Task: estimate the DFT-r2SCAN result for Pt5Ag3 (Amm2).
Answer: N(EF) including spin-orbit coupling 0.78 per eV per atom

Q: What does DFT-r2SCAN give for CoRhSb2 (P-3m1)?
A: The N(EF) including spin-orbit coupling is 0.48 per eV per atom.

Q: What does DFT-r2SCAN give for Ba₃Mg₂Sn₉ (Immm)?
A: The N(EF) including spin-orbit coupling is 0.33 per eV per atom.

Q: What does DFT-r2SCAN give for Ca₈Pd₂Sn (C2/m)?
A: The N(EF) including spin-orbit coupling is 0.49 per eV per atom.